Computed values

With PBEsol, we obtain for Cu2HgSnTe4 (space group I-42m) (-1.5% biaxial strain in the (100) plane) a ΔE vs. the undeformed cell of 2.483 meV/atom and a direction-averaged in-plane stress σip (positive for tension) of -0.879 GPa. With CHGNet 0.3.0 (machine-learned potential), we obtain for NiPt (space group Pmmn, no. 59) (+2% uniaxial deformation along [001], cell otherwise fixed) a ΔE vs. the undeformed cell of 3.743 meV/atom and a σ_uniaxial (tensile > 0) of 4.441 GPa.